Computed values

At the GGA-PBE level, lanthanum aluminium oxide (LaAlO3) (Imma, orthorhombic) shows a lattice parameter a of 5.405 angstrom, a length of lattice vector b of 7.634 angstrom and a unit-cell edge length c of 5.428 angstrom.